DFT results

| Crystal | Space group | Case | Functional | Calculated band gap [eV] | measured |
|---|---|---|---|---|---|
| Nb$_2$V$_2$C$_3$ | R3m | - | hybrid DFT (HSE06) | 0.00 | - |
| ferroelectric LiNbO3 | R3c | +1% biaxial strain in the (0001) plane, other dimensions held | MGGAC | 4.14 | unstrained LiNbO3 (ferroelectric, R3c): optical gap 3.78 eV (direct, optical absorption) |
| MgZn$_5$Te$_6$ | P3m1 | - | GW (G₀W₀@PBEsol) | 2.20 | - |
| Ca$_3$Ag | Pm$\bar{3}$m | - | hybrid DFT (HSE06) | 0.00 | - |
| MgScPt | I4mm | on the lattice of MgScNi | WC | 0.00 | - |
| NaInTiF6 | P312 | - | MS-B86bl | 3.19 | - |
| SO2 | P21 | at 1.5 GPa | DD-r2SCANH | 6.39 | - |
| Ru2CoAl3 | Cmmm | - | hybrid DFT (HSE06) | 0.00 | - |
| RhPt$_2$Cd | C2/m | - | vdW-DF2 | 0.00 | - |
| CdAu$_2$GeS$_2$Se$_2$ | C2 | - | HSE12 | 2.31 | - |
| Ti$_6$HfSiC$_4$ | P$\bar{6}$m2 | at the lattice parameters of Ti$_6$AlSiC$_4$ | DFT (LDA) | 0.00 | - |
| SrZnAsH | P3m1 | - | hybrid DFT (HSE06) | 2.05 | - |